First-principles data

the gas-phase ion-pair formation e⁻ + InHCl → InH⁺ + Cl⁻ + e⁻; r2SCAN-D4//ωB97X-D3(BJ) (remark: not checked against measurements); thermodynamic threshold energy at 0 K: 7.24 eV
fragmentation of gaseous Co(OAc) into Co⁻ and OAc upon electron attachment; PBE0-D3(BJ)//ωB97X-D3(BJ) (remark: not checked against measurements); thermodynamic threshold energy at 0 K: 2.74 eV